First-principles data

aluminium nitride, complex formed by N-site S and a vacant N site, charge -1, spin 1/2, about C1 symmetry, nucleus: N with 4 Al at 1.84 to 1.93 Å, 4.37 Å from the atom with the most spin / DFT-HSE06 / p-projected spin magnetization within the atom's PAW sphere: 0.019 electrons
polar orthorhombic hafnium dioxide (Pca21, orthorhombic), complex formed by Hf-site Si and H in an interstitial position, charge 0, spin 1/2, about C1 symmetry, nucleus: O with 1 Si at 1.64 Å and 2 Hf at 2.12 to 2.23 Å, 1.64 Å from the atom with the most spin / DFT-HSE06 (remark: this charge is never the stable one; the electron may be partly the host's own) / p-projected spin magnetization within the atom's PAW sphere: 0.024 electrons
theta-aluminium oxide (C2/m, monoclinic), complex formed by O-site N and a vacant O site, charge 0, spin 1/2, on the O site with 3 Al at a mean 1.83 Å and the O site with 4 Al at a mean 1.93 Å, about Cs symmetry, nucleus: O with 3 Al at 1.76 to 1.88 Å, 3.19 Å from the atom with the most spin, mean of 2 alike / DFT-HSE06 (remark: this charge is never the stable one) / p-projected spin magnetization within the atom's PAW sphere: 0.011 electrons
monoclinic gallia, complex formed by Ga-site Fe and Ga-site Mg, charge +1, spin 3/2, on the Ga site with 6 O at a mean 2.00 Å and the Ga site with 6 O at a mean 2.00 Å, about C1 symmetry, nucleus: O with 1 Fe at 1.86 Å and 2 Ga at 1.89 to 1.91 Å, 1.86 Å from the atom with the most spin / DFT-HSE06 (remark: the ground state is unsure) / p-projected spin magnetization within the atom's PAW sphere: 0.027 electrons
hafnium zirconate (Pc, monoclinic), complex formed by Hf-site W and the O self-interstitial, polar orthorhombic phase, Hf and Zr in alternate (001) planes, charge -1, spin 1/2, about C1 symmetry, nucleus: O with 1 W at 1.85 Å and 2 Zr at 2.30 to 2.38 Å, part of the defect, 1.85 Å from the atom with the most spin / DFT-HSE06 / p-projected spin magnetization within the atom's PAW sphere: -0.016 electrons
c-indium sesquioxide, complex formed by In-site Mg and O-site N, charge +1, spin 1/2, on the In site with 6 O at a mean 2.19 Å, about C1 symmetry, nucleus: N with 1 O at 1.37 Å, 2 In at 2.27 to 2.29 Å and 1 Mg at 2.34 Å, part of the defect and with the most spin / DFT-HSE06 / p-projected spin magnetization within the atom's PAW sphere: 0.456 electrons
quartz-type germanium oxide, complex formed by Ge-site Hf and Ge-site Si, charge +1, spin 1/2, about C1 symmetry, nucleus: O with 1 Si at 1.61 Å and 1 Ge at 1.76 Å, 2.57 Å from the atom with the most spin / DFT-HSE06 (remark: HSE06, which gave the structure, may spread the hole too far) / p-projected spin magnetization within the atom's PAW sphere: 0.030 electrons